Simulation summary

| formula | space group | system | functional | remark | interaction energy of the pair (negative for attraction) [eV] |
|---|---|---|---|---|---|
| Mg2Hg3Zn2SbTe6 | P1, no. 1 | two solute atoms far from each other | r2SCAN+D4 | doubtful: it includes the strain energy of another functional's geometry | 0.356 |
| Ta3Co6AsP5 | P31c, no. 159 | two solute atoms far from each other | DFT-HSE06 | doubtful: it includes the strain energy of another functional's geometry | -0.039 |
| La6Au3Cd2Cu10Sn9 | P2, no. 3 | two solute atoms far from each other | DFT-r2SCAN | doubtful | 0.063 |
| Mg2Ag4Ga2OF13 | P1 | close pair | DFT-HSE06 | doubtful: the reference from which the result counts may be unsound | 0.265 |
| Rb5SrK2Zn4Ge4 | P1 | middle pair | r2SCAN+rVV10 | doubtful: the reference from which the result counts may be unsound | -0.281 |
| Ge8Ru2AsP7 | P1, no. 1 | two solute atoms far from each other | rev-vdW-DF2 | doubtful: it includes the strain energy of another functional's geometry | 0.026 |
| Mg7AgSi4 | Cm, no. 8 | two solute atoms far from each other | OFR2 | doubtful: it includes the strain energy of another functional's geometry | 0.042 |
| IrPt5Pd4Si5 | C2 | close pair | MACE-MPA-0 (machine-learned potential) | doubtful: the cells may differ in a second way, such as a distortion that only some of them made, so their differences needn't come from the stated change | -0.010 |
| Cd4Zn4SeO7 | Cm, no. 8 | intermediate pair | DFT-PBEsol | - | -0.824 |
| Hf9TiN4 | P-1, no. 2 | intermediate pair | PET-OMAD-S (machine-learned potential) | - | -0.068 |
| Al7SiP6As2 | Imm2 | far pair | DFT-PBEsol | doubtful: the reference from which the result counts may be unsound | 0.066 |
| Mg2Cr2Fe4B7C | Fmm2 | middle pair | DFT-r2SCAN | doubtful: it includes the strain energy of another functional's geometry | 0.250 |